{"compound": "cubic RuSi (110)/cubic ZnSe (110) heterojunction", "method": "r2SCAN+rVV10 with HSE06 band edges", "barrier height for holes going from RuSi to ZnSe [eV]": 1.04, "barrier height for electrons going from ZnSe to RuSi [eV]": -0.603}
{"compound": "tetragonal Pb2ZrTiO6 (100) [perovskite (110)]/rhombohedral NaTmS2 (10-14) heterojunction, coincidence cell 2", "method": "r2SCAN+rVV10 with HSE06 band edges", "remark": "4f levels left out", "barrier height for holes going from Pb2ZrTiO6 to NaTmS2 [eV]": -0.526}
{"compound": "tetragonal Sr2TiO4 (001)/cubic Si (100) heterojunction, coincidence cell 2", "method": "r2SCAN+rVV10 with HSE06 band edges", "barrier height for holes going from Sr2TiO4 to Si [eV]": -3.11, "barrier height for electrons going from Si to Sr2TiO4 [eV]": -0.687}
{"compound": "rhombohedral RbLaS2 (10-14)/B1 MgO (100) heterojunction", "method": "r2SCAN+rVV10 with HSE06 band edges", "barrier height for holes going from RbLaS2 to MgO [eV]": 1.09, "barrier height for electrons going from MgO to RbLaS2 [eV]": -2.17}
{"compound": "cubic K2O (110)/tetragonal MgF2 (110) heterojunction, coincidence cell 2", "method": "r2SCAN+rVV10 with HSE06 band edges", "barrier height for holes going from K2O to MgF2 [eV]": 3.85, "barrier height for electrons going from MgF2 to K2O [eV]": -2.57}
{"compound": "tetragonal AgLaOS (001)/anosovite-type Ta3N5 (001) heterojunction", "method": "r2SCAN+rVV10 with HSE06 band edges", "barrier height for holes going from AgLaOS to Ta3N5 [eV]": -0.113, "barrier height for electrons going from Ta3N5 to AgLaOS [eV]": 0.0457}
{"compound": "rhombohedral BaTiO3 (11-20)/tetragonal CuBSe2 (101) heterojunction", "method": "r2SCAN+rVV10 with HSE06 band edges", "barrier height for holes going from BaTiO3 to CuBSe2 [eV]": -3.07, "barrier height for electrons going from CuBSe2 to BaTiO3 [eV]": -1.74}
{"compound": "mullite-type Bi2Al4O9 (010)/cubic Si (110) heterojunction", "method": "r2SCAN+rVV10 with HSE06 band edges", "barrier height for holes going from Bi2Al4O9 to Si [eV]": -2.86, "barrier height for electrons going from Si to Bi2Al4O9 [eV]": -0.117}
{"compound": "orthorhombic InGaN2 (100) [wurtzite (11-20)]/tetragonal Cu2ZnGeSe4 (001) heterojunction", "method": "r2SCAN+rVV10 with HSE06 band edges", "barrier height for holes going from InGaN2 to Cu2ZnGeSe4 [eV]": -0.177, "barrier height for electrons going from Cu2ZnGeSe4 to InGaN2 [eV]": 0.622}
{"compound": "R-3c Ga2O3(01-12) on R-3c TeO3(01-12), fit 2", "method": "r2SCAN+rVV10 with HSE06 band edges", "barrier height for holes going from Ga2O3 to TeO3 [eV]": 0.856, "barrier height for electrons going from TeO3 to Ga2O3 [eV]": 2.34}
{"compound": "orthorhombic RuGa2 (001)/trigonal MgO2H2 (0001) heterojunction", "method": "r2SCAN+rVV10 with HSE06 band edges", "barrier height for holes going from RuGa2 to MgO2H2 [eV]": 2.13, "barrier height for electrons going from MgO2H2 to RuGa2 [eV]": -3.82}
{"compound": "loellingite FeAs2 (010)/cubic SrO (100) heterojunction, coincidence cell 2", "method": "r2SCAN+rVV10 with HSE06 band edges", "barrier height for holes going from FeAs2 to SrO [eV]": 0.134, "barrier height for electrons going from SrO to FeAs2 [eV]": -3.32}
{"compound": "cubic Xe (111)/β-Mg2Si (111) heterojunction", "method": "r2SCAN+rVV10 with HSE06 band edges", "barrier height for holes going from Xe to Mg2Si [eV]": -5.33, "barrier height for electrons going from Mg2Si to Xe [eV]": 1.11}
{"compound": "rhombohedral perovskite CsGeI3 (11-20)/cubic RbI (110) heterojunction", "method": "r2SCAN+rVV10 with HSE06 band edges", "barrier height for holes going from CsGeI3 to RbI [eV]": 1.42, "barrier height for electrons going from RbI to CsGeI3 [eV]": -2.12}
{"compound": "cubic GaSb (100)/orthorhombic Sb2Se3 (100) heterojunction", "method": "r2SCAN+rVV10 with HSE06 band edges", "barrier height for holes going from GaSb to Sb2Se3 [eV]": 1.07, "barrier height for electrons going from Sb2Se3 to GaSb [eV]": 0.342}
{"compound": "Fm-3m NaCl(100) on F-43m AlP(100)", "method": "r2SCAN+rVV10 with HSE06 band edges", "barrier height for holes going from NaCl to AlP [eV]": -3.87, "barrier height for electrons going from AlP to NaCl [eV]": 0.547}
{"compound": "I-42d ZnSnSb2(100) on Fm-3m MgSe(100)", "method": "r2SCAN+rVV10 with HSE06 band edges", "barrier height for holes going from ZnSnSb2 to MgSe [eV]": 0.951, "barrier height for electrons going from MgSe to ZnSnSb2 [eV]": -1.22}
{"compound": "I41/amd HfSiO4(100) on F-43m NbRuSb(110)", "method": "r2SCAN+rVV10 with HSE06 band edges", "barrier height for holes going from HfSiO4 to NbRuSb [eV]": -4.37, "barrier height for electrons going from NbRuSb to HfSiO4 [eV]": 1.93}
{"compound": "cubic CdSe (100)/cubic LiI (100) heterojunction", "method": "r2SCAN+rVV10 with HSE06 band edges", "barrier height for holes going from CdSe to LiI [eV]": 0.637, "barrier height for electrons going from LiI to CdSe [eV]": -2.94}
{"compound": "P42/nmc ZrO2(001) on R-3c InBO3(10-14)", "method": "r2SCAN+rVV10 with HSE06 band edges", "barrier height for holes going from ZrO2 to InBO3 [eV]": -0.0712, "barrier height for electrons going from InBO3 to ZrO2 [eV]": 0.861}
{"compound": "cubic TiNiSn (100)/cubic Si (100) heterojunction", "method": "r2SCAN+rVV10 with HSE06 band edges", "barrier height for holes going from TiNiSn to Si [eV]": -0.140, "barrier height for electrons going from Si to TiNiSn [eV]": -0.660}
{"compound": "I41/amd CaCrO4(110) on R-3m B6P(0001)", "method": "r2SCAN+rVV10 with HSE06 band edges", "barrier height for holes going from CaCrO4 to B6P [eV]": -1.73, "barrier height for electrons going from B6P to CaCrO4 [eV]": -1.38}
{"compound": "cubic CaSe (100)/t-ZrO2 (001) heterojunction", "method": "r2SCAN+rVV10 with HSE06 band edges", "barrier height for holes going from CaSe to ZrO2 [eV]": 3.62, "barrier height for electrons going from ZrO2 to CaSe [eV]": 0.771}
{"compound": "B1 MgO (100)/cubic GaSb (110) heterojunction", "method": "r2SCAN+rVV10 with HSE06 band edges", "barrier height for holes going from MgO to GaSb [eV]": -2.03, "barrier height for electrons going from GaSb to MgO [eV]": 4.05}
{"compound": "cubic ZnS (110)/rhombohedral AgScO2 (01-12) heterojunction", "method": "r2SCAN+rVV10 with HSE06 band edges", "barrier height for holes going from ZnS to AgScO2 [eV]": 0.222, "barrier height for electrons going from AgScO2 to ZnS [eV]": 0.104}
{"compound": "cubic CeO2 (110)/cubic PrN (100) heterojunction", "method": "r2SCAN+rVV10 with HSE06 band edges", "remark": "4f levels left out", "barrier height for holes going from CeO2 to PrN [eV]": -2.49, "barrier height for electrons going from PrN to CeO2 [eV]": 0.568}
{"compound": "orthorhombic LaYO3 (110)/hexagonal InGaO3 (0001) heterojunction", "method": "r2SCAN+rVV10 with HSE06 band edges", "barrier height for holes going from LaYO3 to InGaO3 [eV]": 0.636, "barrier height for electrons going from InGaO3 to LaYO3 [eV]": 3.69}
{"compound": "rhombohedral MgPdF6 (01-12)/tetragonal CuInSe2 (101) heterojunction", "method": "r2SCAN+rVV10 with HSE06 band edges", "barrier height for holes going from MgPdF6 to CuInSe2 [eV]": -3.16, "barrier height for electrons going from CuInSe2 to MgPdF6 [eV]": 0.338}
{"compound": "cubic TlBr (110)/monoclinic La2SiO5 (010) heterojunction", "method": "r2SCAN+rVV10 with HSE06 band edges", "barrier height for holes going from TlBr to La2SiO5 [eV]": 1.58, "barrier height for electrons going from La2SiO5 to TlBr [eV]": -2.81}
{"compound": "cubic CaF2 (111)/orthorhombic MgTi2O5 (001) heterojunction", "method": "r2SCAN+rVV10 with HSE06 band edges", "barrier height for holes going from CaF2 to MgTi2O5 [eV]": -3.24, "barrier height for electrons going from MgTi2O5 to CaF2 [eV]": 1.80}
{"compound": "tetragonal FeF2 (110)/cubic SiC2N4 (100) heterojunction", "method": "r2SCAN+rVV10 with HSE06 band edges", "barrier height for holes going from FeF2 to SiC2N4 [eV]": 1.67, "barrier height for electrons going from SiC2N4 to FeF2 [eV]": -0.184}
{"compound": "NaCl-type LuN (100)/cubic AlP (100) heterojunction", "method": "r2SCAN+rVV10 with HSE06 band edges", "barrier height for holes going from LuN to AlP [eV]": -0.189, "barrier height for electrons going from AlP to LuN [eV]": -1.39}